DFT (r2SCAN) gives ZnMnCaH6 (P6_3/mmc, No. 194) an average net Bader charge per Ca atom of 1.53 e, an average net Bader charge per Mn atom of 0.59 e, an average net Bader charge per Zn atom of 0.73 e and an average net Bader charge per H atom of -0.47 e. r²SCAN+rVV10 gives SnGeTe2 (R3m, No. 160) an average net Bader charge per Sn atom of 0.59 e, an average net Bader charge per Ge atom of 0.41 e and an average net Bader charge per Te atom of -0.50 e. DFT (r2SCAN) predicts that Zn3Tm (Pnma, No. 62) has an average net Bader charge per Tm atom of 1.54 e and an average net Bader charge per Zn atom of -0.51 e. DFT (r2SCAN) predicts that RhRuScSb (F-43m, No. 216) has an average net Bader charge per Sc atom of 1.54 e, an average net Bader charge per Ru atom of -0.81 e, an average net Bader charge per Rh atom of -0.85 e and an average net Bader charge per Sb atom of 0.12 e. r²SCAN+rVV10 predicts that TlRbTe (Pnma, No. 62) has an average net Bader charge per Rb atom of 0.78 e, an average net Bader charge per Tl atom of 0.25 e and an average net Bader charge per Te atom of -1.03 e. DFT (r2SCAN) gives Sc2Si (P4/nmm, No. 129) an average net Bader charge per Si atom of -2.36 e. r²SCAN+rVV10 gives ErSb (Pm-3m, No. 221) an average net Bader charge per Er atom of 1.52 e and an average net Bader charge per Sb atom of -1.52 e. DFT (r2SCAN) gives Zn3AgMg (P2_1/m, No. 11) an average net Bader charge per Mg atom of 1.56 e, an average net Bader charge per Ag atom of -0.66 e and an average net Bader charge per Zn atom of -0.30 e. r²SCAN+U gives Ce2FrBr8 (P-1, No. 2) an average net Bader charge per Fr atom of 0.90 e, an average net Bader charge per Ce atom of 2.07 e and an average net Bader charge per Br atom of -0.63 e. DFT (r2SCAN) predicts that GaS (Pnnm, No. 58) has an average net Bader charge per Ga atom of 0.93 e and an average net Bader charge per S atom of -0.93 e. r²SCAN+rVV10 gives BiLa2As3 (Imm2, No. 44) an average net Bader charge per La atom of 1.68 e, an average net Bader charge per Bi atom of 0.69 e and an average net Bader charge per As atom of -1.35 e. r²SCAN+U predicts that Fe2ScF9 (P-3m1) has an average net Bader charge per Fe atom of 2.20 e, an average net Bader charge per Sc atom of 2.29 e and an average net Bader charge per F atom of -0.74 e.